Computed values

- surface step CH₃NC(CH₃)O* + O* → CH₃C(O)NCH₂* + OH* on the (10-15) face of ruthenium: harmonic transition-state theory on r²SCAN+rVV10//rev-vdW-DF2 (remark: the same calculation in rev-vdW-DF2 missed its lab check on barriers) log10 of the forward reaction rate per site in s⁻¹ at unit coverages and 200 °C -4.7, log10 of the forward reaction rate per site in s⁻¹ at unit coverages and 300 °C -1.7, log10 of the forward reaction rate per site in s⁻¹ at unit coverages and 400 °C 0.3, log10 of the backward rate constant in site⁻¹ s⁻¹ at 300 °C and unit coverages 1.0